Computed values

HSE06 run on SnSb3 (Pmm2), silicon at the antimony position (SiSb) (next to 2 Sb and 4 Sn), 1 of 24 replaced (remark: doubtful: it includes the strain energy of another functional's geometry) finished: substitution energy E_sub = 0.87 eV
r2SCAN run on V2NiCu (P4/mmm), (110)-oriented surface, 8.8 Å thin film finished: workfunction = 4.27 eV
r2SCAN run on Mg2Co3CuO8 (R3m), neutral copper-on-magnesium antisite defect (CuMg) (6-fold site), 28 atoms per supercell finished: mean radial displacement of the defect's first coordination shell (positive outward) = -0.024 Å, maximum change in position of a host atom = 0.056 Å
PET-OMat-S (machine-learned potential) run on Fe3Ni2Pd3 (Cmmm) finished: formation energy per atom = -0.05 eV per atom
HSE06 run on YScZnIn (P42/mmc) finished: C33 = 85.65 GPa, C44 = 64.03 GPa, ν (Hill average) = 0.267, aggregate compressional wave velocity VP = 4.533 km s⁻¹, speed of sound (shear waves, polycrystal) = 2.557 km s⁻¹, ΘD (elastic) = 298.4 K
PET-OMat-S (machine-learned potential) run on HfSeH2 (R3m), arsenic at the selenium position (AsSe), 1 of 16 replaced finished: substitution energy E_sub = 1.33 eV
PBEsol run on BaAuSbTe3 (P21/m) finished: calculated largest spacing between adjacent energy levels near the Fermi level = 0.280 eV, calculated HOMO-LUMO energy gap ΔEHL = 0.280 eV
r2SCAN run on BaSbAs2 (C2/m), lead at the antimony position (PbSb), 1 of 8 replaced finished: density of states N(E) averaged over approximately EF ± 0.4 eV = 0.164 states/eV per atom